DFT results

KY(SeO4)2 in C2/m
functional: DFT (r2SCAN)
distance to the next valence band: 0.04 eV

C20H20Cl2N2O4 in P-1
functional: r2SCAN+rVV10
distance to the next valence band: 0.65 eV

CsRbK2V2O7 in C2/m
functional: DFT (r2SCAN)
distance to the next valence band: 0.03 eV

SmV2O6(IO3) in Pbcm
functional: DFT (r2SCAN)
distance to the next valence band: 0.00 eV

YSc(BO3)2 in R-3
functional: DFT (r2SCAN)
distance to the next valence band: 0.17 eV

C6H5N3OS in P21
functional: r2SCAN+rVV10
distance to the next valence band: 0.00 eV

Ta2Ni3Se8 in Pbam
functional: DFT (r2SCAN)
distance to the next valence band: 0.00 eV

C15H10ClNO4S in P-1
functional: r2SCAN+rVV10
distance to the next valence band: 0.04 eV

KCdRhF6 in Imma
functional: DFT (r2SCAN)
distance to the next valence band: 0.03 eV

K2NdP5O15 in Cc
functional: DFT (r2SCAN)
distance to the next valence band: 0.00 eV

KTlZrS3 in P21/m
functional: r2SCAN+rVV10
distance to the next valence band: 0.19 eV

BaCa3Se4 in P4/mmm
functional: r2SCAN+rVV10
distance to the next valence band: 0.00 eV

RbK2TlBr6 in R3
functional: r2SCAN+rVV10
distance to the next valence band: 0.00 eV

Li2HfTiPt2Ga2 in P-4m2
functional: DFT (r2SCAN)
distance to the next valence band: 0.02 eV

C10H10Br4 in P21/c
functional: r2SCAN+rVV10
distance to the next valence band: 0.00 eV

KTaN2 in I-42d
functional: DFT (r2SCAN)
distance to the next valence band: 0.00 eV

Li7AuN2 in Cmmm
functional: DFT (r2SCAN)
distance to the next valence band: 0.13 eV

CuRhSiS4 in Imma
functional: DFT (r2SCAN)
distance to the next valence band: 0.00 eV

YNbON2 in P1
functional: DFT (r2SCAN)
distance to the next valence band: 0.09 eV

Ba3Al2Bi4 in C2/c
functional: r2SCAN+rVV10
distance to the next valence band: 0.33 eV

digallium pentatelluride in I4/m
functional: r2SCAN+rVV10
distance to the next valence band: 0.26 eV

Rb2Ca2USe6 in C2/m
functional: r2SCAN+rVV10
distance to the next valence band: 0.14 eV

Ho4Si2O7S3 in I41/amd
functional: DFT (r2SCAN)
distance to the next valence band: 0.03 eV

RbKCd2P2 in P-3m1
functional: r2SCAN+rVV10
distance to the next valence band: 0.00 eV